DFT results

r2SCAN gives wurtzite-structure GaN with 33.3% of its cation sites occupied by Sb (stress-free, one quasi-random Ga32Sb16N48 cell, single domain) (remark: the same calculation in r2SCAN+rVV10 missed its lab check; functionals disagree widely) a piezoelectric constant d33 of -4.8 pm/V and a piezoelectric constant d33,f of a clamped film (along c) of -5.57 pm/V.
HISS predicts that N_O in amorphous In-Ga-Zn-O (In:Ga:Zn = 1:3:2) (at an O site originally bonded to Ga at 1.82 Å, Ga at 1.88 Å, Zn at 1.94 Å) (remark: a learned potential made the glass; not checked against measurements, and a related check on crystals missed; one site in one model) has a transition level below conduction band (+1/-1) of 1.61 eV and a transition level above valence band (+1/-1) of 2.07 eV.
r2SCAN on r2SCAN+rVV10 geometries predicts that a surface Al atom (bonded to 4 O; 2.4 Å below the adsorbate-free surface's top heavy atom) beside reacted HfCl4 (split into Cl3Hf (on Al and O) and Cl (on Al)) on bare a-Al₂O₃ surface (coverage 0.90 per nm²) (remark: one small patch, and a learned potential made the glass; other products may be lower) has a Bader charge of Al (ground state) of 2.48 e and a Bader charge of Al (with the core hole, counting its charge) of 2.94 e.
HSE06 (partly with r2SCAN force constants) + T-matrix and Boltzmann transport predicts that B substituting for Si (B_Si) in 4H-silicon carbide (4H polytype, hexagonal (h) Si site, charge -1, no free-carrier scattering, 1e20 defects/cm³) (remark: the same calculation in r2SCAN missed its lab check on dopants that give free carriers; the defect's scattering is probably a little low) has a mean phonon-defect scattering rate from the force-constant change alone (2 THz) of 0.0082 ns⁻¹, a mean phonon-defect scattering rate from the force-constant change alone (3 THz) of 0.046 ns⁻¹, a mean phonon-defect scattering rate from the force-constant change alone (4 THz) of 0.17 ns⁻¹, a mean phonon-defect scattering rate from the force-constant change alone (6 THz) of 1.2 ns⁻¹, a mean phonon-defect scattering rate from the force-constant change alone (8 THz) of 6.6 ns⁻¹ and a mean phonon-defect scattering rate from the force-constant change alone (12 THz) of 29 ns⁻¹.
HSE06 (relaxed in HSE06) gives interstitial H in non-crystalline Ga-Zn oxide of metal ratio Ga:Zn = 1:5 (mean over sites) (remark: a learned potential made the glass; not checked against measurements; a larger cell would probably lower r2SCAN's barrier at most sites) a lowest single-hop barrier (charge -1, from H on metal to a hydroxyl) of 1.07 eV.
RPBE on rescaled r2SCAN geometries gives a free-standing 0.57 nm diameter [110] nanowire of TiN in Fm-3m (8 atoms per repeat, as Ti4N4, 300 K, current along the wire) (remark: not checked against measurements) a ballistic conductance (Fermi level shifted by -0.2 eV) of 2.70 G₀, a ballistic conductance (Fermi level shifted by -0.1 eV) of 2.61 G₀, a ballistic conductance (Fermi level shifted by +0.1 eV) of 0.986 G₀ and a ballistic conductance (Fermi level shifted by +0.2 eV) of 1.07 G₀.
PBEsol predicts that the band of the umbrella of CH3 bonded to Si (6 modes per cell) on amorphous SiO2 with 4.1 Si-CH3 per nm² (1.5 nm² cell) (remark: such values missed their lab check in r2SCAN+rVV10; one small patch, and a learned potential made the glass) has a harmonic wavenumber (intensity-weighted mean) of 1215 cm-1.
one-shot HSE06 on r2SCAN+rVV10 orbitals and geometries gives a vacuum-separated ZrO₂ (1̄01) slab containing 8 cation layers and constructed from the monoclinic structure (space group P21/c) (with 1 H2O taken up on each face per 35 Å² cell) (remark: not checked against measurements) an energy relative to the bulk monoclinic (P21/c) phase and free H2O at 0 K of 163.7 meV per cation.
LAK on r2SCAN geometries gives an O atom (bonded to 3 Ga at 1.82 to 2.06 Å) in amorphous In-Ga-Zn-O (In:Ga:Zn = 1:2:1) (defect-free, quenched sample 3) (remark: such values missed their lab check; a learned potential made the glass) a quadrupole coupling C_Q of ¹⁷O of 5.04 MHz.
PBEsol gives (Mg, Si)-codoped w-Al₀.₆₇Sc₀.₃₃N with Mg on 4.17% and Si on 4.17% of cation sites (stress-free, one quasi-random Al28Sc16Si2Mg2N48 cell) (remark: the same calculation in r2SCAN+rVV10 missed its lab check) an electromechanical coupling kt² of 23.6 %.
r2SCAN+rVV10 gives monoclinic (P21/c) ZrO2 with La on 12.5% of the cation sites and compensating vacancies on 3.12% of the O sites (clamped to the polar phase's (001) plane at 0% biaxial strain, in its own lowest orientation, one quasi-random Zr28La4O62 cell) a volume per cation site of 36.10 Å³ and a mean in-plane stress (positive if tensile) of -2.1 GPa.
rev-vdW-DF2//r2SCAN+rVV10 predicts that the reaction MoO2Cl2 → MoO2Cl* + Cl* at a full inhibitor layer of acetic acid (bound by AcOH → C2H3O2* + H*; 3.2 per nm²), less one molecule per cell, on pristine C54-TiSi₂(001) (1.57 nm² cell) (remark: not checked against measurements; its electronic state is in doubt; the slab has a lower form) has a transition-state energy (relative to the separated reactants) of -2.81 eV and a reaction energy (from the separated reactants to the adsorbed products) of -3.06 eV.
rev-vdW-DF2 predicts that the dissociation step *Sc(C₂H₄)I₂ → *ScI₂ + *C₂H₄ on the (111) facet of Al₃Sc terminated by both Al and Sc (remark: this method missed its lab check) has an activation barrier from the adsorbed reactant of 0.51 eV.
PBEsol predicts that Ru on a lattice site (Ru_Ir) in fcc iridium (remark: this method missed its lab check) has an isotropic principal value of the elastic dipole (positive if it expands the crystal) of -1.8 eV.
r2SCAN+rVV10//rev-vdW-DF2 predicts that NiCl(ads) on Ni(111) (remark: the same calculation in rev-vdW-DF2 missed its lab check) has a formation energy (against Ni(s), HCl(g) and H2(g)) of -0.40 eV.
RPBE//r2SCAN+rVV10 gives the etch step F2(g) → F (near the surface, with no covalent bond to it) + F (on 1 B) (F2 breaking its F-F bond) on monolayer h-BN (1.35 nm² cell) (remark: not checked against measurements) an adsorption energy before reaction (negative if bound) of -0.12 eV.
r2SCAN-D4//ωB97X-D3(BJ) gives the gas-phase ion-pair formation e⁻ + TeO2Cl → TeOCl⁺ + O⁻ + e⁻ (remark: not checked against measurements) a thermochemical threshold energy at 0 K of 10.23 eV.
scalar-relativistic r2SCAN gives an isolated Ne⁰–Zr⁰ atom pair (lowest electronic state found, positive if the Zr end is positive) a dipole moment (1.1 Å apart) of -1.70 D, a dipole moment (1.2 Å apart) of -1.78 D, a dipole moment (1.3 Å apart) of -1.72 D, a dipole moment (1.4 Å apart) of -1.65 D, a dipole moment (1.5 Å apart) of -1.60 D and a dipole moment (1.6 Å apart) of -2.12 D.
scalar-relativistic ωB97M-V predicts that an isolated pair of neutral Hf and Ir atoms (lowest electronic state found, head-on collision, by centre-of-mass energy) (remark: not checked against measurements) has a distance of closest approach (at 300 eV) of 0.981 Å, a distance of closest approach (at 1000 eV) of 0.759 Å and a distance of closest approach (at 3000 eV) of 0.578 Å.
r2SCAN+rVV10 predicts that a C atom (bonded to H, 2 C and Ru, and to Mo of the surface; C-C 1.42 to 1.51 Å, C-Ru 2.23 Å, C-surface Mo 2.19 Å) of intact adsorbed (benzene)(1,3-cyclohexadiene)ruthenium on adsorbate-free Mo (110) facet (coverage 0.89 per nm²) (remark: partly dissociated, with a bond stretched by over 18%) has a bond length C-H of 1.16 Å and a height above the adsorbate-free surface's top heavy atom of 2.3 Å.
r2SCAN+rVV10 predicts that polar orthorhombic (Pca21) ZrO2 with Be on 3.12% of the cation sites and compensating vacancies on 1.56% of the O sites ((111) film at 0% biaxial strain, one quasi-random Zr31BeO63 cell, single domain, axis 1 the long one and 3 along the polarization as counted from fluorite) has a clamped-ion elastic constant C33 of 422 GPa.
CCSD(T)//PBE0-D3(BJ) gives the gas-phase reaction HfCl3(NEt2) → HfHCl3 + EtN=CHMe (remark: not checked against measurements; the saddle lies below the separated products) an activation enthalpy at 298 K (one step) of 174.4 kJ/mol.
r2SCAN gives a Ga atom (bonded to 4 O; 3.97 Å from the defect) at an O vacancy holding two H (charge +2; as one H on metal and a hydroxyl; the missing O was bonded to 2 In and 2 Zn; nearest metals In at 2.0 Å, In at 2.2 Å, Zn at 2.2 Å, Zn at 2.3 Å and Ga at 3.4 Å) in amorphous InGaZnO4 of low density (5.24 g/cm³) (remark: not checked against measurements; a learned potential made the glass; without the cell's charged background, about 0.2 eV higher per unit of positive charge; with the core hole its sign may differ) an initial-state Ga 1s binding-energy shift (relative to its element's mean in the defect-free film) of 0.08 eV and an initial-state Ga 1s binding-energy shift (relative to the same atom without the defect) of 0.02 eV.
HSE06 on r2SCAN geometries gives an O atom (bonded to 2 In and 2 Ga; to 1 In and 2 Ga without the defect; 2.63 Å from the defect) at an O vacancy holding one H (charge -1; as H on metal; the missing O was bonded to 1 In and 2 Ga; nearest metals Ga at 1.7 Å, Ga at 1.9 Å, In at 2.0 Å, In at 3.2 Å and Ga at 3.2 Å) in a-InGaO (In:Ga = 3:1) (remark: such values missed their lab check; a learned potential made the glass; it may ionize in a larger cell; metals trap two of the electrons, and in HSE06 such forms are almost never as stable as charge +1) a quadrupole coupling C_Q of ¹⁷O of -2.36 MHz.
r2SCAN gives an O atom (bonded to 4 In at 2.11 to 2.28 Å) in amorphous In-Ga-Zn-O (In:Ga:Zn = 3:1:2) (defect-free, quenched sample 5) (remark: such values missed their lab check; a learned potential made the glass) a quadrupole coupling C_Q of ¹⁷O of -0.63 MHz and a field-gradient asymmetry η of 0.78.
LAK on r2SCAN geometries gives a Zn atom (bonded to 4 O at 1.91 to 2.07 Å) in amorphous In-Ga-Zn-O (In:Ga:Zn = 3:1:1) (defect-free, quenched sample 1) (remark: such values missed their lab check; a learned potential made the glass; the sign means little, as η is near 1) a quadrupole coupling C_Q of ⁶⁷Zn of 25.1 MHz.
HSE06 ΔSCF gives a Si atom (bonded to 4 O at 1.60 to 1.62 Å; 4.4 Å into the amorphous SiO2 from the interface) in a stack of bilayer model 2 of a-HfO₂ on top of a-SiO₂ (remark: atoms' shifts narrowly missed their lab check; one small model of the interface; the frozen core made Si's shifts 12% too large in test molecules) a core-level Si 2p binding-energy shift (relative to the mean line inside the amorphous SiO2) of -0.23 eV.
r2SCAN predicts that an O vacancy with added 2 H near the interface of amorphous SiO2 on amorphous InGaZnO4 (model 2) (2.3 Å into the amorphous InGaZnO4 from interface 1) (remark: one site in one model; the passivant doesn't stay bonded at the defect; the defect moves or rebonds away from this site; its depth differs with its charge; this method missed its lab check) has a O-H bond length (charge state +4) of 0.982 Å, a harmonic O-H stretch wavenumber (charge state +4) of 3411 cm-1, an anharmonic O-H stretch wavenumber (charge state +4) of 3135 cm-1, a harmonic O-D stretch wavenumber (charge state +4) of 2483 cm-1 and an anharmonic O-D stretch wavenumber (charge state +4) of 2338 cm-1.
PBEsol ΔSCF on r2SCAN geometries gives Ga on Al's site next to interstitial H in wurtzite AlN in P63mc (charge -1, atom: N with 3 Al at 1.85 to 1.92 Å and 1 Ga at 1.94 Å, 1.9 Å from the defect) (remark: such values missed their lab check) a core-level N 1s binding-energy shift (relative to the perfect crystal) of -0.56 eV.
ωB97X-D3(BJ) predicts that gaseous BiF3⁻ (doublet, anion of: bismuth trifluoride) has a Hirshfeld charge on the Bi atom of 0.37 e, a Hirshfeld charge on each F atom of -0.45 e, a Hirshfeld spin population on the Bi atom of 0.88 and a Hirshfeld spin population on each F atom of 0.04.
LDA on r2SCAN+rVV10 geometries gives a T-phase (P42/nmc) HfO₂ (100) film with 8 layers of metal ions and vacuum on both sides (indexed on a 3.6 × 3.6 × 5.2 Å cell, 2×1 cell, bare) (remark: not checked against measurements; the film left that phase as it relaxed, and what it became depends on the search) an excess energy per surface area (mean of both faces, relative to the crystal) of 1.493 J/m², an energy relative to the bulk monoclinic (P21/c) phase of 543.0 meV per cation and a magnitude of the difference between its faces' vacuum levels of 0.00 eV.
rev-vdW-DF2 predicts that SiH3OCH(CH2N(CH3)2)(CH3) adsorbed on Ni/Si-terminated NiSi(111) (remark: this method missed its lab check; some starts fell apart, so it may be short-lived) has an adsorption energy (negative if bound) of -1.14 eV and a formation energy (against CH4(g), NH3(g), H2O(g), SiH4(g) and H2(g)) of 2.69 eV.